Computed values

Task: estimate the r²SCAN result for palladium(II) bromide [P21/c, #14].
Answer: shear modulus 7 GPa and Young's modulus 18 GPa

Q: What does HSE give for SrTe3 [P-421m, #113]?
A: The computed band gap is 1.2 eV.

Q: What does r²SCAN+rVV10 give for a (010) slab of PbAuF5 [C2/c, #15]?
A: The ionization energy is 7.0 eV.

Task: estimate the r²SCAN+rVV10 result for the (11-20) surface of BeTe [P63/mmc].
Answer: work function 5.7 eV

Q: What does r²SCAN give for a (110) slab of Li12MgZn12In4Ge16 [I-43m, #217]?
A: The surface energy is 0.7 J/m2.

Q: What does r²SCAN give for CuIn2PS2 [I-4m2, #119]?
A: The volume is 23 Å³/atom.

Task: estimate the r²SCAN result for CsAu2Zn2 [I4/mmm].
Answer: net moment 0.0 μB/atom

Task: estimate the r²SCAN result for a (100) slab of LiCuFeSnS4 [Pm, #6].
Answer: surface energy 0.2 J/m2

Q: What does r²SCAN+U give for LaRhWO6 [C2/m, #12]?
A: The volume is 13 Å³/atom.

Q: What does r²SCAN give for Sr9Pb3Cu6Sn6Sb2Se32 [R3, #146]?
A: The shear modulus is 16 GPa and the Young's modulus is 43 GPa.

Q: What does r²SCAN+rVV10 give for CsLiBe2I3BrCl2 [C2, #5]?
A: The volume is 32 Å³/atom.

Task: estimate the HSE result for HfNbO3N [P21, #4].
Answer: computed band gap 3.8 eV

Task: estimate the r²SCAN+U result for iron(III) tantalate [P21/c, #14].
Answer: volume 11 Å³/atom

Task: estimate the HSE06+D3 result for ZnGa4Se5 [Cmcm].
Answer: volume 24 Å³/atom

In experiments on Al2O3 (sapphire, R-3c), the size of the birefringence is 0.0081 (single crystal, at 600 nm) and the refractive index is 1.768 (single crystal, at 589.29 nm, 298 K).
Q: What does r²SCAN, of the electrons alone, at long wavelengths give for alumina [C2/m, #12]?
A: The birefringence is 0.016 and the refractive index is 1.688.

Q: What does HSE give for barium aluminum tantalate [Fm-3m, #225]?
A: The energy of formation is -3.1 eV/atom.

Q: What does r²SCAN with spin-orbit coupling give for platinum disulfide [Fd-3m, #227]?
A: The share of Rashba's pattern in the conduction edge's spins in r2SCAN is 0.00 % and the valley splitting of the valence edge in r2SCAN is 0.000 meV.

Task: estimate the r²SCAN result for the (010) surface of Pt5Si3 [Pbam].
Answer: work function 5.1 eV

Experimentally, SrO (Fm-3m) has a cohesive energy of 5.19 eV per atom. Experimentally, SrO (cubic, Fm-3m) has a density of 5.05 g/cm³.
Task: estimate the r²SCAN+rVV10 result for strontium oxide [P63/mmc, #194].
Answer: density 5.06 g/cm³ and cohesive energy 5.39 eV/atom

In the lab, WO3 (P21/c) shows a smallest direct gap of 3.5 eV (direct optical gap, photoelectrochemical).
Task: estimate the HSE result for WO3 [I23].
Answer: computed least direct gap 2.96 eV

Task: estimate the r²SCAN+rVV10 result for Pr4As3 [I-43d] (remark: 4f moments left out).
Answer: net moment 0.0 μB/atom

Q: What does r²SCAN give for BaGe2Sb2 [P42mc]?
A: The volume is 32 Å³/atom.

Q: What does r²SCAN+rVV10 give for copper chromium diselenide [R3m, #160]?
A: The shear modulus is 37 GPa and the Young's modulus is 97 GPa.

Task: estimate the HSE06 with spin-orbit coupling where it matters, at 300 K result for Si3BC3P [R3m, #160].
Answer: density-of-states mass of the holes in HSE06 1.29 mₑ